Simulation summary

B at an interstitial site in baddeleyite-type hafnia (μ_tot(q = +3) = 0 μB, μ_tot(q = +2) = 1 μB, q = +2 in a metastable atomic configuration) was studied in HSE06 (remark: one charge is never the lowest (negative U); the host also self-traps holes; such values missed their lab check), where its full width at half maximum of the emission band at 0 K for hole capture at charge +2 equals 0.53 eV.

hydrolytic cleavage of the silicon–oxygen bond of the SiO₂ model compound Si(OSiH₃)F₂-OSiH₃ by H2O in an aqueous medium (3 additional explicit water molecules, pure water, associative mechanism) was studied in LC-ωPBE-D3(BJ)/SMD//B3LYP-D4 (remark: this method missed its lab check; the change with temperature is unreliable), where its common logarithm of the transition-state theory (TST) rate per bond per second in pure water at 80 °C equals 4.4 and its common logarithm of the transition-state theory (TST) rate per bond per second in pure water at 160 °C equals 4.4.

substitutional Pd at a top-layer Al site of the Al-terminated RuAl(100) surface was studied in rev-vdW-DF2, where its perpendicular height of palladium measured from the outermost atoms of the clean surface equals 0.41 Å, its Pd displacement from the ideal lattice site equals 0.41 Å, its nearest Pd–Ru separation equals 2.72 Å, its nearest Pd–Al separation equals 2.89 Å, its Bader net atomic charge Q(Pd) equals -0.51 e and its greatest distance moved by a host atom equals 0.13 Å.

Si–N bond cleavage by aqueous HF₂⁻ in the silicon nitride cluster model SiF₃-NH₂ (3 additional explicit water molecules, 1 M etchant, associative mechanism) was studied in DLPNO-CCSD(T)/CBS//B3LYP-D4 plus ωB97M-V/SMD solvation (remark: this method missed its lab check; the change with temperature is unreliable; another path, with a much lower barrier, may be taken instead; ωB97M-V's Si-N barriers are far below those from measured etch rates), where its log10 of the reaction rate per bond in 1/s from the Eyring equation at 80 °C with 1 M etchant equals 6.5.

Within PBEsol, rutile TiO₂ with 2 Ti replaced by Al and 1 oxygen vacancy in a supercell of 16 formula units (most stable configuration found, (100)-oriented film, +1% in-plane biaxial strain, P1 symmetry, axes of the ideal rutile cell) (remark: not checked against measurements; the rutile cell can't hold a distortion that may lower it; the cell is polar, so this may be a frozen ferroelectric's response; undoped rutile TiO2 comes out much too soft; includes local shifts around the defects) is found to have an ionic polarization P_ion (nominal charges) of 13.7 μC/cm².

gaseous SbO2Cl (name: chlorodioxoantimony) was studied in binary-encounter-Bethe (BEB) theory on Hartree-Fock orbitals with an ωB97M-V threshold (remark: not checked against measurements), where its maximum total electron-impact ionization cross section equals 8.78 Å² and its E(σ_max) for electron-impact ionization equals 83 eV.

molecular N₂ trapped interstitially in an amorphous In/Ga/Zn oxide, In:Ga:Zn = 3:2:1 (site: beside a void, form at q = 0: N₂ molecule, metal bonds: none on either N, E_C − E_F = 0 eV, reference: N₂(g)) was studied in HSE06 (remark: a learned potential made the glass; not checked against measurements; without dispersion; one site in one model), where its E_f (q = 0) equals 0.63 eV.

Within RPBE on rescaled rev-vdW-DF2 geometries, Mo in place of one Si atom 0.3 Å below the Ni/Si-terminated NiSi(111) surface (axes b < a < c, Mo relaxes off the site) (remark: the same calculation in rev-vdW-DF2 missed its lab check on pure metals) is found to have an E_f(Mo_Si) with respect to solid Mo and Si of 1.95 eV and an E_seg (vs. equivalent site 4.9 Å deep, negative when this site is preferred) of -0.58 eV.

the reconstructed fluorinated rutile TiO₂(110) surface with terminal and bridging F, after adsorption of 1.7 HF/nm² (surface area of 1.15 nm² per cell) was studied in r2SCAN+rVV10 (remark: a rebuilt layer, which a real surface needn't reach; from a provisional projection; sensitive to the slab's thickness), where its mean ICOHP of the intact back bonds to F, O before the modification (lifted surface Ti bonded to 1 F of the added atoms) equals -3.60 eV and its mean ICOHP of the intact back bonds to F, O after the modification (lifted surface Ti bonded to 1 F of the added atoms) equals -3.49 eV.

Within DD-RSH-CAM (Thomas-Fermi range), amorphous In_3Ga_1Zn_2O_x (remark: a learned potential made the glass; this method's gaps are too wide, to judge by measurements; larger cells give narrower gaps) is found to have a calculated band gap including tail states of 3.78 eV.

Substitutional Ni in cubic diamond (carbon) (M_tot = 3 μ_B at q = -1, M_tot = 2 μ_B at q = -2) was studied in r²SCAN, where its total mass-weighted distortion ΔQ (-1/-2) equals 0.92 amu^½ Å and its maximum ionic displacement between the -1 and -2 charge states equals 0.10 Å.

CCF₂_ads on iridium (111) was studied in rev-vdW-DF2, where its adsorbate net charge from Bader charge analysis equals -0.47 e, its change in work function due to adsorption of one adsorbate per 1.03 nm² equals 0.10 eV and its highest harmonic wavenumber of the adsorbate equals 1304 cm^-1.

A Ga atom (bonded to 4 O at 1.81 to 1.88 Å) in amorphous InGaZnO4 of low density (5.24 g/cm³) (defect-free, quenched sample 5) was studied in r²SCAN (remark: such values missed their lab check; a learned potential made the glass), where its ⁷¹Ga C_Q equals -12.3 MHz and its quadrupolar asymmetry parameter η_Q equals 0.43.

Within ωB97X-D3(BJ), gaseous Mg(NH2)(NEtMe) (name: amido(ethylmethylamido)magnesium) is found to have a q_Hirshfeld(Mg) of 0.65 e, a Hirshfeld charge of the amido ligand of -0.36 e and a Hirshfeld partial charge on the ethylmethylamino group of -0.29 e.

Within HSE06, an O vacancy near the interface of a Hf₀.₅Zr₀.₅O₂ and SiO₂ bilayer on Si(001), Hf₀.₅Zr₀.₅O₂ outermost (0.1 Å into the amorphous Hf0.5Zr0.5O2 from interface 3, the second interface of SiO2 with Hf0.5Zr0.5O2, at a site bonded to 1 Si + 1 Zr) (remark: one site in one model; a metastable level; a lower structure may be missing; this method missed its lab check; includes rebonding) is found to have a mass-weighted distortion ΔQ (+2/+1) of 15.8 amu^½ Å.

The reaction O-TaCl4* + NH3 → O-TaCl3(NH2)* + HCl (co-reactant's ligand exchange; following O-H* + TaCl5 → O-TaCl4* + HCl; the grafted Ta is bonded to one O and one OH of the surface) on α-cristobalite SiO2(101) with 4.9 single silanols per nm² (1.63 nm² cell) was studied in transition-state theory on ωB97M-V//r2SCAN+rVV10 (remark: r2SCAN+rVV10 missed its lab check on barriers; the products lie above the transition state), where its log10 k (s⁻¹) for barrier crossing from the adsorbed state, 100 °C equals -7.5, its log10 k (s⁻¹) for barrier crossing from the adsorbed state, 200 °C equals -3.4, its log10 k (s⁻¹) for barrier crossing from the adsorbed state, 300 °C equals -0.6 and its log10 k (s⁻¹) for barrier crossing from the adsorbed state, 400 °C equals 1.3.